1. pristine tungsten (110) substrate, surface W atom (bonded to 10 W, and to C and Pt of the adsorbate; 0.1 Å above the adsorbate-free surface's top heavy atom) beside reacted Pt(MeCp)Me3 (split into C8H13Pt (on W) and CH3 (on W)), surface concentration Γ = 0.88 nm⁻²: PBEsol ΔSCF on r2SCAN+rVV10 geometries (remark: its lab check passed, but had no case like this; other products may be lower) W 4f7/2 core-level binding energy relative to E_F (calibrated against one experimental peak) 31.44 eV, W 4f7/2 chemical shift referenced to the substrate's own W 4f7/2 line 0.05 eV